## ErSiS [P3m1]
DFT (r2SCAN) results
enthalpy of formation: -1.45 eV per atom

## BiAlTeO6 [P-6c2]
DFT (r2SCAN) results
enthalpy of formation: -1.82 eV per atom

## LiLaMg2 [P42/mmc]
DFT (r2SCAN) results
enthalpy of formation: -0.08 eV per atom

## BiNiO3 [Pnma]
DFT (r2SCAN) results
enthalpy of formation: -1.15 eV per atom